Computed values

DFT-r2SCAN predicts that substitutional H on an O site (H_O) in amorphous InGaZnO4 quenched at 270 K/ps (Ga-bound H in charge state -1, bond length 1.54 Å, min. H···O separation 2.70 Å) (remark: a learned potential made the glass; this method's wavenumbers just missed their lab check) has an ω_max of H (harmonic) of 2012 cm⁻¹ and a Bader net charge on hydrogen of -0.37 e.